DFT results

Calculations on a Si dangling bond (backed by three Si, a model of the Pb1 centre) near the interface of SiO₂ on Si(001) (0.6 Å into the Si from interface 2, total charge 0, reaction: Si-H + H2O → Si-OH + H2) with RPBE (remark: one path at one site in one model; the products have a lower arrangement; not checked against measurements) yield an E_TS − E_FS of 1.48 eV and a reaction energy (negative = exothermic) of -0.07 eV.
Calculations on Mg on the C site in 3C-SiC (net charge +4, off-centre Mg in the optimised geometry, akin to an interstitial with an adjacent vacancy, scattering by mobile carriers omitted) with HSE06 (partly with r2SCAN force constants) + T-matrix and Boltzmann transport (remark: the same calculation in r2SCAN missed its lab check on dopants that give free carriers; the defect's scattering is probably a little low; may not be converged in the phonon mesh; rough, as it's largely extrapolated to long waves; from a small supercell, whose images affect the defect strongly) yield a phonon heat conductivity for 1 × 10²¹ defects per cubic centimeter at 300 K of 64.2 W/m-K.
With r2SCAN on r2SCAN+rVV10 geometries, we obtain for one H2O molecule in organosilicate glass (SiCOH) with one methyl group to each Si (modelled as Si22C22O33H66) (at one cell's bottleneck, centred 1.41 Å from the nearest atom of the undisturbed glass, closest contact H to O 2.10 Å) (remark: not checked against measurements; the glass is a bond-switching model) a gas permeation barrier, taken as the maximum insertion energy along the easiest path through the glass with respect to the free gas of 0.21 eV and a percolation barrier for diffusion through the glass, measured from the deepest site of 0.52 eV.
With PBEsol, we obtain for Pca21-phase HfO₂ doped with 6.25% Gd and 6.25% Sc (cation-site basis) and containing 3.12% compensating O vacancies (O-site basis) (zero external stress, single Hf₂₈Gd₂Sc₂O₆₂ SQS cell, concerted ferroelectric switching via tetragonal geometry) (remark: not checked against measurements) a barrier height for polarization switching of 44.5 meV per formula unit, an end-point energy difference of the switching path (final minus initial) at fixed dopant arrangement of 20.0 meV per formula unit and a spontaneous polarisation along c, taken as half the switched charge of 45.3 μC/cm².
With ωB97M-V//ωB97X-D3(BJ), we obtain for the gas-phase dissociative electron attachment e⁻ + SiH3(NHMe) → SiH2(NHMe) + H⁻ (remark: not checked against measurements) a thermochemical threshold E_th(0 K) of 3.07 eV.
With r2SCAN, we obtain for chlorine-doped SnO₂ (P42/mnm) with [Cl_O] = 5.7×10²⁰ cm⁻³ (1.04% of that sublattice) (ordered uncharged dopants of point symmetry mm2, r2SCAN-optimized lattice of the undoped material, spin-orbit effects ignored) (remark: the same calculation in HSE06 missed its lab check; another form is close in energy, and other methods may prefer it) a computed dopant-induced band-gap change ΔE_g between host-derived band edges of -0.002 eV.
With HSE06 on r2SCAN geometries, we obtain for an O atom (bonded to 2 In and 2 Zn; 3.03 Å from the defect) at an O vacancy holding one H (charge -1; as H on metal; the missing O was bonded to 3 In and 1 Ga; nearest metals Ga at 2.3 Å, In at 2.3 Å, In at 2.4 Å, In at 2.5 Å and Zn at 3.1 Å) in amorphous oxide with a metal composition of In:Ga:Zn = 1:2:1 (remark: such values missed their lab check; a learned potential made the glass; it may ionize in a larger cell; metals trap two of the electrons, and in HSE06 such forms are almost never as stable as charge +1; includes a lasting rearrangement of the glass) a ¹⁷O NMR quadrupolar coupling parameter C_Q of 2.31 MHz.
With CCSD(T)//ωB97X-D3(BJ), we obtain for the reaction TaF₂(OH)(g) → TaF(OH)(g) + F(g) (remark: not checked against measurements; a ground state's spin is unsure) a ΔE_diss(0 K) of 6.66 eV.